{"compound": "F₃ORu", "space_group": "P2₁2₁2₁", "method": "r2SCAN meta-GGA", "formation energy from the elements [eV per atom]": -1.71}
{"compound": "SrIn2N2", "space_group": "P63/mmc", "system": "at 600 K", "method": "r2SCAN meta-GGA", "third- to second-order force ratio F3/F2 in percent at classical thermal displacements": 24, "percentage contribution of four-phonon processes to the scattering of heat-carrying phonons": 10, "tunnelling contribution as a percentage of thermal conductivity": 4}